4H-carborundum in P6<sub>3</sub>mc, no. 186, carbon-site chlorine, 4H polytype, charge +2, spin 1/2, on the hexagonal site of C, about Cs symmetry, nucleus: Cl with 4 Si at 2.26 to 2.50 Å, part of the defect, 2.5 Å from the atom with the most spin by hybrid DFT (HSE06) → quadrupole coupling eQVzz/h of ³⁵Cl 13.4 MHz, field-gradient asymmetry η 0.11, net spin on the atom (in its Voronoi cell) 0.020 electrons, net s spin on the atom (in its PAW sphere) 0.007 electrons, net p spin on the atom (in its PAW sphere) 0.005 electrons, net d spin on the atom (in its PAW sphere) 0.002 electrons